DFT results

titanium aluminium carbide 312 MAX phase, In as a dilute alloying solute
functional: r2SCAN
solution energy of In on the Al site: -0.77 eV
Al-site substitutional solution enthalpy of In at solute saturation: 0.04 eV
misfit volume of substitutional indium on the aluminum sublattice: 4.1 Å3